r2SCAN+rVV10 predicts that a single Al adatom at a triangular-microfacet step edge (B step) on the (0001) face of Zn (remark: this method missed its lab check on barriers; the adatom is metastable, as it's lower once it enters or rearranges the surface) has a diffusion barrier for hopping along the lower step edge of 0.207 eV and a downhill exchange barrier at the step, from the upper edge of 0.001 eV.